formula, case, method, remark, result
"silicon and cerium co-doped tetragonal-phase ZrO2 (P42/nmc), at 6.25% and 6.25% of cation sites, respectively", "zero stress, one Zr28Si2Ce2O64 special quasirandom structure (SQS)", r2SCAN+rVV10, "this method missed its lab check; the tetragonal cell is distorted, and is tetragonal only on average; the cell is held, and may deform if free", direction-averaged clamped-strain static permittivity 45.7; smallest principal value of εr^S (static) 20.5; intermediate principal clamped static permittivity ε^S 43.7; largest eigenvalue of the static dielectric tensor at fixed strain 73.0
monoclinic P21/c phase of HfO2 with 12.5% of its cations replaced by Si plane by plane in adjacent cation planes normal to a of the polar phase, "relaxed lattice, Hf28Si4O64 simulation cell", DFT-r2SCAN, -, direction-averaged clamped-strain static permittivity 17.9; smallest principal value of εr^S (static) 14.5; intermediate principal clamped static permittivity ε^S 19.0; largest eigenvalue of the static dielectric tensor at fixed strain 20.1
"O-deficient, Sc-doped monoclinic Hf0.5Zr0.5O2 (P21/c), 6.25% of cation sites holding Sc and 1.56% of O sites empty for charge neutrality", "εxx = εyy = +1% referred to the polar phase's (111) plane, this phase's own lowest-energy orientation, one SQS realization, Hf15Zr15Sc2O63", DFT-PBEsol, not checked against measurements, "direction-averaged clamped-strain static permittivity 20.2; static εzz at fixed strain, z along the film normal, the long axis at about 55° and the twofold axis at about 55° to z, and z within the obtuse angle 21.0; tr(ε∞)/3 5.27; smallest principal value of εr^S (static) 17.6; intermediate principal clamped static permittivity ε^S 21.1; largest eigenvalue of the static dielectric tensor at fixed strain 22.0"
"ZrO2, tetragonal, S.G. P42/nmc, 6.25% of cation sites occupied by Ge", "εxx = εyy = -2% referred to the polar phase's (111) plane, this phase's own lowest-energy orientation, one SQS realization, Zr30Ge2O64", DFT-PBEsol, the same calculation in r2SCAN+rVV10 missed its lab check, "direction-averaged clamped-strain static permittivity 48.1; static εzz at fixed strain, z along the film normal and the fourfold axis at about 55° to z 65.1; smallest principal value of εr^S (static) 19.9; intermediate principal clamped static permittivity ε^S 38.7; largest eigenvalue of the static dielectric tensor at fixed strain 85.7"